Calculated properties

Task: estimate the TM result for the (100) facet of GaAl2N3 (I-4m2) (7.8-Å-thick slab).
Answer: ionisation energy 5.5 eV

Q: What does optB86b-vdW give for an ultrathin sheet of SiBiTe3?
A: The ionisation energy is 5.5 eV.